NbHfCN (P-6m2, no. 187); PBEsol; cell length a: 3.101 Å; lattice constant c: 10.77 Å
TiHf2S6, neutral point defect V(Hf) in a sheet, 36-site supercell; PBE (remark: doubtful: the moment doesn't fit the electron count, so bands are partly filled on this k-mesh); cell spin magnetic moment: 1.523 Bohr magnetons; largest atomic spin magnetic moment: 0.285 Bohr magnetons